Simulation summary

At the SOGGA level, triclinic Al$_{2}$PdAgMg in P-1 shows a DOS within ~0.4 eV of E$_{F}$ of 0.272 states/eV per atom and an excess enthalpy over a mechanical mixture of C2/m MgAg$_{2}$Al$_{2}$ and C2/m MgPd$_{2}$Al$_{2}$ of -19.31 meV atom⁻¹.